compound & symmetry & case & functional & surface energy γ relative to the bulk crystal and gas-phase H$_{2}$ [J m-2] \\
\hline
3C-carborundum & F-43m, #216 & (110) face, 9.2-Å-thick slab passivated with hydrogen & PET-MAD-S 1.6 (machine-learned potential) & 0.073 \\
wurtzite SiGe & P63mc & (10-10) surface, 6.8 Å film, hydrogen-capped & PET-MAD-S 1.6 (machine-learned potential) & 0.275 \\